DFT results

Zr7Sn [P4/mmm]
functional: phonons alone in r2SCAN, at 300 K
mean free path of electrons at 300 K in r2SCAN: 2.1 nm

Au4Sn5 [Imm2]
functional: r2SCAN+rVV10
calculated band gap: 0.00 eV

rhombohedral RbZr₃C₂O₂ [R3̄m]
functional: phonons alone in r2SCAN, at 300 K
mean free path of electrons at 300 K in r2SCAN: 13.4 nm

cubic Na₂Te (disodium telluride) [Fm3̄m]
functional: r2SCAN+rVV10
density: 3.04 g/cm³
energy above competing phases: -202 meV/atom
cohesive energy: 2.69 eV/atom
measured: density 2.9 g/cm³, cohesive energy 2.52 eV per atom (heats of formation)

triclinic OsSi₄P₄ [P1]
functional: r2SCAN, of the electrons alone, at long wavelengths
refractive index: 3.630
birefringence: 0.105

YSbSe [I4/mmm]
functional: GGA-PBEsol
volume: 24.6 Å³/atom

cubic ScTiTc₂ [Fm3̄m]
functional: GGA-PBEsol
volume: 15.3 Å³/atom

hexagonal WMoSe₄ [P6̄m2]
functional: r2SCAN+D4
net moment: 0.00 μB/atom